Simulation summary

When Mg2NiSi2 in C2/m is calculated with r²SCAN, the interband contribution to ε2 at 3 eV is 21 and the interband contribution to ε2 at 5 eV is 8.2. We ran r²SCAN on Hf4Nb2C3P3 in C2/c and found that its 5d-projected electron count per Hf site in the occupied bands is 3.0, its 4d-projected electron count per Nb site in the occupied bands is 4.1, its centroid of the occupied Nb 4d PDOS (EF = 0) is -3.20 eV, its 2p-projected electron count per C site in the occupied bands is 3.3, its centroid of the occupied C 2p PDOS (EF = 0) is -3.64 eV and its 3p-projected electron count per P site in the occupied bands is 3.7. When MgMnSiO4 in Pnma is calculated with r2SCAN+U, the Si–O nearest-neighbor distance is 1.62 Å, the Mg–O nearest-neighbor distance is 2.07 Å and the Mn–O nearest-neighbor distance is 2.13 Å. We ran r²SCAN on Mo2Co6P3 in Pmmn and found that its magnetic moment at the Mo site is 0.10 Bohr magnetons. When Ca3Th2UN6 in C2/m is calculated with r²SCAN, the net spin moment is 0.00 μ_B/atom. When NbMnPt6 in P4/mmm is calculated with r²SCAN, the DOS at the Fermi level (SOC included) is 0.48 per eV per atom and the cohesive energy Ec including the spin-orbit interaction is 5.69 eV per atom. We ran r²SCAN on Ca3Pd9GeB2 in P-3m1 and found that its color coordinate L* is 78, its a* value is -2, its CIELAB b* is 2 and its CIELAB chroma C* is 3. We ran r²SCAN on La2Cu4AgGa3 in P-4m2 and found that its interband contribution to ε2 at 0.5 eV is 104, its interband contribution to ε2 at 0.75 eV is 52, its interband contribution to ε2 at 1 eV is 35, its interband contribution to ε2 at 1.25 eV is 26, its interband contribution to ε2 at 1.5 eV is 19 and its interband contribution to ε2 at 2 eV is 13. When Mg2Pd3Ag in Cmmm is calculated with r²SCAN, the small-sphere absorption in water over the 400–700 nm range is 23 μm²/μm³ and the small-sphere absorption in water over the 700–1350 nm range is 5.4 μm²/μm³. We ran r²SCAN on BiMgF5 in C2/c and found that its bulk modulus K is 76 GPa. When LaAg2Zn2 in I4/mmm is calculated with r²SCAN, the hyperbolic spectral bandwidth Δ(ħω) is 0.00 eV and the mean interband ε″ (800–2500 nm) is 42. We ran r²SCAN on Ca2Ni2Ge in Fdd2 and found that its Drude plasma frequency is 2.10 eV, its root mean square (RMS) electron velocity on the Fermi surface is 2.92 ×10⁵ m/s, its product of resistivity and mean free path is 35.9 ×10⁻¹⁶ Ω m², its plasma frequency along the direction where it is lowest is 1.27 eV, its highest plasma frequency ωp in any direction is 2.73 eV and its ρ × λ (best axis) is 23.2 ×10⁻¹⁶ Ω m². We ran r2SCAN+rVV10 on Sr4SbAs in P4/mmm and found that its unsigned quadrupole coupling constant (QCC) of Sb is 2.69 MHz, its highest zero-field quadrupole resonance frequency of the Sb nuclei is 0.808 MHz, its electric field gradient Vzz at As is 0.15 ×10²¹ V/m², its electric field gradient asymmetry η at the arsenic nucleus is 0.00, its unsigned quadrupole coupling constant (QCC) of As is 1.15 MHz and its highest zero-field quadrupole resonance frequency of the As nuclei is 0.577 MHz. When BaV2P2 in I4/mmm is calculated with r²SCAN (remark: metallic, and in good metals electrons carry most of the heat), the electronic thermal conductivity from the Wiedemann–Franz law at 300 K is 15 W/(m·K), the B/G ratio is 1.67, the compressional wave velocity is 5.16 km/s, the transverse elastic wave velocity vt is 2.98 km/s, the average acoustic velocity is 3.31 km/s, the Debye characteristic temperature is 361 K and the κ_min is 0.83 W/(m·K). We ran r²SCAN on Ti3WMo2B4 in Amm2 and found that its reflectance at a wavelength of 450 nm is 51 %, its reflectance at a wavelength of 550 nm is 55 %, its reflectance at a wavelength of 633 nm is 55 % and its reflectance at a wavelength of 650 nm is 55 %. We ran r²SCAN on Pd7Au3Zn2 in Fmmm and found that its mean interband ε″ (800–2500 nm) is 36.